r²SCAN on HSE06 geometries run on 4H-SiC in P63mc, Ru on Si's site, 4H polytype, charge -1, spin 1/2, on the hexagonal site of Si, about Cs symmetry, nucleus: C with 3 Si at 1.85 to 1.87 Å and 1 Ru at 2.00 Å, 2.0 Å from the atom with the most spin, mean of 2 alike finished: site spin magnetisation (Voronoi-cell integration) = 0.036 electrons